compound & system & theory & shortest bond length between an H atom of the adsorbate and an Nb atom of the surface [Å] \\
\hline
H(ads) on bare Nb(110), atomic adsorption & adsorbate density 0.81 nm^-2 & r2SCAN+rVV10 & 2.04 \\